* Ti2WAl (No. 225): DFT (PBEsol) density of states within about 0.2 eV of the Fermi energy 0.697 states/eV per atom, average Fermi velocity 3.178 10⁵ m/s, ħω_p (directional average) 3.571 eV, direction-averaged ρλ 12.06 10⁻¹⁶ Ω m²
* Ca4SnAs (No. 123): HSE06 hybrid DFT density of states within about 0.2 eV of the Fermi energy 0.368 states/eV per atom